Computed values

Task: estimate the rev-vdW-DF2 result for the Mo(CO)5 adsorbate on a Mo/Si-terminated (110) slab of tetragonal MoSi2 (remark: a pose with a barely broken bond is lower; some starts fell apart, so it may be short-lived).
Answer: net charge of the adsorbed species by Bader analysis -2.04 e, ΔWF on adsorption, 1.61 nm² per adsorbate 0.70 eV and largest harmonic frequency of the adsorbed species 2004 cm-1

Q: What does LAK on r2SCAN geometries give for an O atom (bonded to 3 Ga; 3.17 Å from the defect) at interstitial H (charge -1; as a hydroxyl; nearest metals In at 2.6 Å, In at 2.8 Å, Ga at 2.9 Å, Ga at 3.0 Å and Ga at 3.4 Å) in amorphous indium-gallium oxide (1:2 In:Ga) (remark: such values missed their lab check; a learned potential made the glass; metals trap two of the electrons, and in HSE06 such forms are almost never as stable as charge +1)?
A: The ¹⁷O quadrupolar coupling constant C_Q is 2.80 MHz.

Task: estimate the rev-vdW-DF2 result for N2H4* → NH2NH* + H* on Ru(0001) precovered with 11.8 O/nm² (simulation cell of 1.02 nm² in the surface plane) (remark: this method missed its lab check on clean surfaces' barriers).
Answer: ETS − EIS, with the adsorbed reactant as initial state 1.50 eV, reverse reaction barrier with respect to separately adsorbed products 1.42 eV and change in transition-state energy from the clean surface, with both energies relative to the gas 0.94 eV

Q: What does scalar-relativistic CCSD(T) give for a single gas-phase pair of neutral Sb and Ba atoms (lowest-energy state found, with respect to the isolated atoms) (remark: not checked against measurements)?
A: The pair interaction energy at an interatomic distance of 0.45 Å is 5098.4 eV, the pair interaction energy at an interatomic distance of 0.5 Å is 3753.3 eV, the pair interaction energy at an interatomic distance of 0.6 Å is 2081.4 eV, the pair interaction energy at an interatomic distance of 0.7 Å is 1248.8 eV, the pair interaction energy at an interatomic distance of 0.8 Å is 795.7 eV and the pair interaction energy at an interatomic distance of 0.9 Å is 510.2 eV.

Task: estimate the RPBE on rescaled r2SCAN geometries result for a suspended 1.83 nm diameter [110]-oriented nanowire of RhAl [Pm-3m, #221] (84 atoms per unit cell, composition Al42Rh42) (remark: this method missed its lab check on elements' work functions).
Answer: workfunction ϕ 4.07 eV

Task: estimate the rev-vdW-DF2 result for Ni(EtCp)2 adsorbed on Ni/Si-terminated NiSi(111) (remark: this method missed its lab check on binding energies).
Answer: harmonic free energy of adsorption at 10 Pa and 200 °C -0.51 eV, harmonic free energy of adsorption at 10 Pa and 300 °C -0.18 eV and harmonic free energy of adsorption at 10 Pa and 400 °C 0.16 eV

Task: estimate the DFT (r2SCAN) result for an In atom (with a share of the trapped electrons; neighbours O at 2.22, 2.32 and 2.34 Å; nearest metal Zn at 2.77 Å; 4.44 Å from the defect) at interstitial H (charge -1; as a hydroxyl; nearest metals Ga at 2.4 Å, In at 2.5 Å, Zn at 2.5 Å, In at 2.8 Å and In at 2.8 Å) in InGaZnO4 (amorphous, quench rate = 270 K/ps) (remark: not checked against measurements; a learned potential made the glass; metals trap two of the electrons, and in HSE06 such forms are almost never as stable as charge +1; includes a lasting rearrangement of the glass; without the cell's charged background, about 0.2 eV higher per unit of positive charge; with the core hole its sign may differ).
Answer: ΔEB(In 1s, initial state) with respect to the pristine-film In average 0.33 eV and In 1s BE shift (initial state only, same atom, defective minus pristine) 0.04 eV

Q: What does r2SCAN+rVV10 give for tetragonal (P42/nmc) HfO2:Mg with Mg at a cation-site fraction of 3.12% and compensating V_O at an O-site fraction of 1.56% (in-plane lattice fixed to the polar phase's (111) plane at -3% biaxial strain, most stable orientation of this phase, one Hf31MgO63 special quasirandom structure) (remark: this method missed its lab check; the tetragonal cell is distorted, and is tetragonal only on average)?
A: The direction-averaged clamped-strain static permittivity is 18.5, the clamped out-of-plane static dielectric constant, with the fourfold axis tilted about 55° from the normal is 15.1, the lowest principal clamped static permittivity ε^S is 14.8, the intermediate principal value of the clamped static dielectric tensor is 17.7 and the maximum principal value of the clamped static dielectric tensor (constant strain) is 23.1.

Task: estimate the ωB97X-D3(BJ) result for the gas-phase oxidative addition Co(CO)3 + Si2H6 → Co(SiH3)2(CO)3 (remark: the bond is only partly broken in the product).
Answer: Si–Si distance of the broken bond in the product 2.80 Å, product Mayer bond order (MBO) for the broken Si–Si bond 0.32, Co-Si distance (shorter new bond in the product) 2.31 Å, Co-Si Mayer bond order (shorter new bond in the product) 0.72, Co-Si distance (longer new bond in the product) 2.32 Å and Co-Si Mayer bond order (longer new bond in the product) 0.70

Q: What does DFT (LDA) give for zinc blende Al0.67Sc0.33N with Ti on 12.5% of the cation sites and compensating vacancies on 4.17% of the cation sites (stress-free, one quasi-random Al24Sc16Ti6N48 cell) (remark: not checked against measurements)?
A: The a lattice parameter is 4.535 Å.

Q: What does PBE0-D3(BJ) give for the gas-phase reaction TaI5 → TaI4 + I?
A: The bond dissociation enthalpy at 298 K is 185.7 kJ/mol and the reaction entropy at a temperature of 298 K and a pressure of 1 bar is 143 J/(mol K).

Q: What does G₀W₀@r2SCAN + r2SCAN relaxation energies give for a substitutional lithium impurity at the silicon site (LiSi) in beta-Si3N4 (remark: an unsure finite-size correction; the host's gap may be too narrow; not converged with the cell's size; not checked against measurements)?
A: The (2−/3−) triple acceptor level above the valence band is 2.50 eV.

Q: What does rev-vdW-DF2 give for the band of the antisymmetric C-H stretch of CH3 bonded to Al and Si (one mode per cell) at the reacting site after the step SiMe3(NMe2) → SiMe3* + NMe2* on bare AlN(10-10) (lateral cell size 0.9 nm²) (remark: the product may have lower forms)?
A: The harmonic wavenumber is 2919 cm-1.

Q: What does DFT (r2SCAN) give for Ni-doped polar orthorhombic ZrO2 (Pca2₁) with Ni on 3.12% of cation sites and charge-compensating vacancies on 1.56% of O sites (zero pressure, single Zr31NiO63 SQS realization, uniform (no nucleation or domain walls) switching through the tetragonal phase) (remark: the same calculation in r2SCAN+rVV10 missed its lab check; probably an upper bound; real films switch at far lower fields)?
A: The intrinsic coercive field from the maximum slope of the switching path, forward is 10.4 MV/cm and the Ec,int from the path's maximum slope, backward direction is 8.3 MV/cm.

Q: What does DFT (r2SCAN) give for hydrogen interstitial defect in amorphous In-Ga-Zn oxide of metal composition In:Ga:Zn = 10:1:1 (arithmetic mean over O sites with 3-fold coordination by In) (remark: a learned potential made the glass; not checked against measurements)?
A: The site energy relative to the O-site mean in charge state +1 is -0.25 eV.

Task: estimate the hybrid DFT (HSE06) result for the oxygen vacancy next to a substitutional carbon impurity at the silicon site (VO–CSi) in α-quartz SiO2 (charge -1, spin 1/2, about C1 symmetry, nucleus: O with 2 Si at 1.60 to 1.62 Å, 2.81 Å from the atom with the most spin).
Answer: ¹⁷O isotropic hyperfine coupling constant -10.9 MHz, ¹⁷O dipolar hyperfine coupling T (A∥ = a_iso + 2T) -3.11 MHz, ¹⁷O NQCC -5.03 MHz, quadrupolar asymmetry parameter ηQ 0.34, atomic spin population (Voronoi partitioning) 0.020 electrons and net s-electron spin within the atom's projector augmented-wave sphere 0.001 electrons